{"formula": "Eu3Rh8B6", "sg": "Fmmm", "xc": "r²SCAN", "colour CIELAB (L*)": 75, "colour CIELAB (a*)": 1, "colour CIELAB (b*)": 3, "colour CIELAB (C*)": 3}
{"formula": "monoclinic Cu2Pd2TiHf2As4", "sg": "Pm", "xc": "r²SCAN", "mean Bader basin volume (Hf) [Å³]": 13.8, "mean Bader basin volume (Ti) [Å³]": 11.0, "mean Bader basin volume (Pd) [Å³]": 18.3, "mean Bader basin volume (Cu) [Å³]": 12.9, "mean Bader basin volume (As) [Å³]": 21.4}
{"formula": "Sr2CrPuO6", "sg": "P-1", "xc": "r²SCAN+U", "energy above hull [meV/atom]": 28, "density [g/cm³]": 7.06}
{"formula": "monoclinic SnZr2Tl2Se6", "sg": "C2/m", "xc": "r²SCAN+SOC", "r2SCAN gap with the coupling [eV]": 1.11}